Computed values

Nb grown pseudomorphically on W(100); DFT-PBEsol (remark: the same calculation in r2SCAN+rVV10 missed its lab check on wetting); energy per atom to add monolayer 1 from the unstrained bulk metal (negative if it wets) -0.88 eV; energy per atom to add monolayer 2 from the unstrained bulk metal -0.03 eV; energy per atom to add monolayer 3 from the unstrained bulk metal -0.10 eV; change in surface energy from the first monolayer, against the bulk metal -1.41 J/m²; energy per atom to bury the first monolayer under the substrate's top layer 0.91 eV
clean Si(001)-2×1, gain peak (mostly the Si-H stretch of SiH bonded to three Si) in the infrared difference spectrum (after less before, reacting groups only, field normal to the surface, 20 cm-1 line width) of the step SiH3Cl(g) → SiH2Cl* + H* (at the two atoms of one dimer (bare Si and bare Si)), 2.4 nm² cell; r2SCAN+rVV10 (remark: the product may have lower forms); harmonic wavenumber 2158 cm-1
gaseous Zr(NMe2)(OH)2, name: (dimethylamido)dihydroxozirconium; PBE0-D3(BJ)//ωB97X-D3(BJ) (remark: not checked against measurements; more diffuse functions might bind the anion more); adiabatic electron affinity 0.14 eV; anion vertical detachment energy 0.15 eV
a-InGaZnO₄ (low density, 4.75 g/cc), Ga atom (neighbours O at 1.82, 1.82 and 1.91 Å; H at 1.58 Å; nearest metal Zn at 2.96 Å; 1.58 Å from the defect) at an O vacancy holding one H (charge +1; as H on metal; the missing O was bonded to 1 In, 2 Ga and 1 Zn; nearest metals Ga at 1.9 Å, Ga at 2.2 Å, In at 2.3 Å, Zn at 2.5 Å and Ga at 3.0 Å); r2SCAN ΔSCF (remark: not checked against measurements; a learned potential made the glass; without the cell's charged background, about 0.2 eV higher per unit of positive charge); core-level Ga 2p binding-energy shift (relative to its element's mean in the defect-free film) 0.18 eV
a-SiO₂ with an OH site density of 4.1 sites/nm², reaction [C2H3O2]* + RuCp2 → C5H5* + [C2H3O2]Ru(C5H5) (RuCp2 = bis(cyclopentadienyl)ruthenium) at a full inhibitor layer of acetic acid (bound by AcOH + OH* → C2H3O2* + H2O; 3.4 per nm²), supercell area of 1.45 nm²; ωB97M-V//r2SCAN+rVV10 (remark: not checked against measurements; one patch of a glass that a learned potential made; the separated products may be too high; the slab has a lower form); reaction energy (from the separated reactants to the separated products) 2.74 eV
H₂O uptake by the [Ge(HPO₄)(OH)₃]⁻ anion in aqueous solution yielding the [Ge(HPO₄)(OH)₄]²⁻ dianion and H⁺, ligand, in any protonation state: phosphate; PBE0-D3(BJ)/SMD//B3LYP-D4 with no outer waters and a literature proton hydration energy (remark: the same calculation in ωB97M-V/SMD missed its lab check; the method's mean absolute error on like measurements is 4.1 log units); pKa at 25 °C 10.1
rutile TiO₂ supercell (8 formula units) with 1 Si substituting for Ti, coherent (110) epitaxy on MoO₂, film symmetry Cm, indexed on the ideal rutile cell with a ≤ b; DFT-PBEsol (remark: not checked against measurements; for one orientation of the dopants); lattice constant a 4.707 Å; lattice constant b 4.707 Å; lattice constant c 2.773 Å; volume per formula unit 30.67 Å³; largest deviation of a cell angle from 90° 3.1 degrees
amorphous oxide with a metal composition of In:Ga:Zn = 1:1:4, Zn atom (bonded to 4 O; 3.03 Å from the defect) (the higher in shift of 2 such) at interstitial H (charge -1; as H on metal; nearest metals Ga at 1.6 Å, Zn at 2.6 Å, Zn at 2.9 Å, Zn at 3.0 Å and Zn at 3.0 Å); DFT-r2SCAN (remark: not checked against measurements; a learned potential made the glass; usually not the lowest form at this charge; without the cell's charged background, about 0.2 eV higher per unit of positive charge; with the core hole its sign may differ); initial-state Zn 1s binding-energy shift (relative to its element's mean in the defect-free film) -0.05 eV; initial-state Zn 1s binding-energy shift (relative to the same atom without the defect) 0.09 eV
non-crystalline Ga-Zn oxide of metal composition Ga:Zn = 1:5, O atom (bonded to 4 Zn; 3.33 Å from the defect) at interstitial H (charge -1; as H on metal; nearest metals Zn at 1.7 Å, Zn at 1.8 Å, Zn at 2.6 Å, Zn at 3.3 Å and Zn at 3.3 Å); HSE06 on r2SCAN geometries (remark: such values missed their lab check; a learned potential made the glass; usually not the lowest form at this charge); quadrupole coupling C_Q of ¹⁷O 1.69 MHz
dipolar dissociation (DD) channel e⁻ + SeBr(NH₂) → Br⁻ + [Se(NH₂)]⁺ + e⁻ (gas phase); ωB97M-V//ωB97X-D3(BJ) (remark: not checked against measurements; spin-contaminated); thermochemical threshold energy at 0 K 7.30 eV
decomposition of surface-bound CH₃C(CH₂)CH₃ to surface-bound CH₃C(CH₂)CH₂ and hydrogen adatom on Mo(110); harmonic transition-state theory on optB88-vdW//rev-vdW-DF2 (remark: the same calculation in rev-vdW-DF2 missed its lab check on barriers); log10 of the forward rate constant in s⁻¹ (200 °C) 9.0; log10 of the forward rate constant in s⁻¹ (300 °C) 9.7; log10 of the forward rate constant in s⁻¹ (400 °C) 10.2; log10 of the backward rate constant in s⁻¹ (300 °C, per site at unit coverages) 2.1; log10 of the reaction probability per collision from the gas (300 °C) 0.0
CH₃OH adsorbed on (101̄1)-oriented ε-TaN terminated by nitrogen atoms; rev-vdW-DF2; shortest bond from adsorbate O to surface Ta 2.20 Å; longest C-H bond length within the adsorbate 1.10 Å; C-O bond length within the adsorbate 1.45 Å; O-H bond length within the adsorbate 0.99 Å